Calculated properties

slab model of the monoclinic HfO2 (-111) surface (P21/c, free-standing, 6 cation layers), bare, doped with 2 In for Hf and 1 O vacancy per 44 Å² cell, dopants in the second cation layer; PBEsol on r2SCAN+rVV10 geometries (remark: the same calculation in r2SCAN+rVV10 missed its lab check; includes a move of the O vacancy to the surface); segregation energy of In from the film's middle, negative if favorable: -0.263 eV per In
free-standing Hf0.5Zr0.5O2 slab (parent phase: polar orthorhombic Pca21, orientation: (001), cation layers: 6), polar axis c, Hf and Zr in alternate planes, 1×2 cell, with 2 × (OH⁻ added on the positive face and H⁺ added on the negative face), doped with 2 In for Hf and 1 O vacancy per 53 Å² cell, dopants in the outermost cation layer at the polarization's positive face; one-shot HSE06 on r2SCAN+rVV10 orbitals and geometries (remark: the same calculation in r2SCAN+rVV10 missed its lab check; includes a lasting rearrangement of the host; includes a rearrangement of a face with the dopants in the middle); segregation energy of In from the film's middle, negative if favorable: -0.165 eV per In
a free-standing (0001) film of 7 cation layers cut from α (corundum, R-3c) Al2O3, indexed on a 4.8 × 4.8 × 13.0 Å cell, 2×2 cell, bare, doped with 1 In for Al per 78 Å² cell, dopants in the second cation layer; LDA on r2SCAN+rVV10 geometries (remark: the same calculation in r2SCAN+rVV10 missed its lab check); segregation energy of In from the film's middle, negative if favorable: -0.112 eV per In